Formula; Case; Functional; Remark; Internuclear distance of the ruthenium-oxygen bond [angstrom]; Shortest Ru–Ru bond [angstrom]; d_max(Ru–Ru) [angstrom]; Surface–adsorbate Ru–Cl bond length [angstrom]
Ru(0001) surface with a 1/4 ML p(2×2) oxygen adlayer in hcp hollow sites; "surface Ru atom (bonded to O and 9 Ru, and to Cl of the adsorbate; 1.1 Å below the adsorbate-free surface's top heavy atom; one of 2 alike) beside reacted HCl (split into Cl (on Ru) and H (on Ru)), surface coverage 0.99 nm⁻²"; r2SCAN+rVV10; other products may be lower; 2.03; 2.58; 2.86; 2.50